Simulation summary

Q: What does HSE12s+SOC give for HfSi2Ge3N8 [C2/m] (remark: doubtful: it includes the strain energy of another functional's geometry)?
A: The E_mix (ref. Si3Ge3N8 and Hf3Ge3N8, both R-3m) is 120.7 meV per atom.

Q: What does TM give for Hf2SiGe3N8 [C2/m] (remark: doubtful: it includes the strain energy of another functional's geometry)?
A: The E_mix (ref. Si3Ge3N8 and Hf3Ge3N8, both R-3m) is 107.6 meV per atom.